DFT results

Compound	Space group	System	experimental value	Functional	Theoretical bandgap [eV]
Ba2Zn3CdO6	C2	-	-	WC	1.2
AlB2-type scandium diboride	-	+0.8% (0001) biaxial strain	unstrained ScB2 (P6/mmm): band gap 0 eV (a metal, no gap)	HSE	0.0
Li2InGaSe4	No. 82	under 4.5 GPa	-	B3LYP	3.3
Ba2ZnSi	No. 160	-	-	GGA-PBEsol	0.0